DFT results

Zr6Mn7 [R-3m, No. 166], (10-11) surface plane, 4.2 Å thin film by r²SCAN -> electronic density of states near the Fermi level (within about 0.2 eV) 1.256 states/eV per atom
La4ZnAl2 [R-3m, No. 166], (10-11) surface plane, 13.4 Å thin film by r2SCAN+SOC -> electronic density of states near the Fermi level (within about 0.2 eV) 0.961 states/eV per atom
Hf3Mn2Pd [P4/mmm, No. 123], (110) surface plane, 9.0 Å thin film by HSEsol -> electronic density of states near the Fermi level (within about 0.2 eV) 0.456 states/eV per atom, DOS spin polarization near EF 4.90 %
Au5Cu4 [I4/mmm], (001) surface, 3.6 Å film by HSE (remark: doubtful) -> electronic density of states near the Fermi level (within about 0.2 eV) 0.374 states/eV per atom
α-MoB2 [P6/mmm, No. 191] by LDA -> electronic density of states near the Fermi level (within about 0.2 eV) 0.489 states/eV per atom, average vF 6.489 10⁵ m/s
Li3In2 [R-3m, No. 166], (10-11) surface plane, 7.8 Å thin film by GGA-PBEsol -> electronic density of states near the Fermi level (within about 0.2 eV) 0.424 states/eV per atom
SrCuGa2Al [I-4m2], (100) surface, 10.5 Å film by GGA-PBEsol -> electronic density of states near the Fermi level (within about 0.2 eV) 0.496 states/eV per atom
ZnAl [P4/mmm], (110) surface, 9.9 Å film by HSE -> electronic density of states near the Fermi level (within about 0.2 eV) 0.325 states/eV per atom
UPd2Ge2 [I4/mmm], (100) surface, 8.2 Å film by r²SCAN (remark: not the ground state) -> electronic density of states near the Fermi level (within about 0.2 eV) 0.861 states/eV per atom, DOS spin polarization near EF 29.82 %, highest spin moment of any atom 2.829 Bohr magnetons
Pt7Sn3 [C2/m] by GGA-PBEsol -> electronic density of states near the Fermi level (within about 0.2 eV) 0.255 states/eV per atom
ZrTiB4 [P6/mmm], (11-20) surface, 9.3 Å film by LDA -> electronic density of states near the Fermi level (within about 0.2 eV) 0.483 states/eV per atom
VCoGe [Pnma, No. 62], (010) surface plane, 7.3 Å thin film by GGA-PBEsol -> electronic density of states near the Fermi level (within about 0.2 eV) 1.075 states/eV per atom